First-principles data

Compound, Space group, System, Functional, Calculated direct band gap [eV]
HfSiC2, P3m1, -2.4% uniaxial strain along [1-100], GGA-PBEsol, 1.132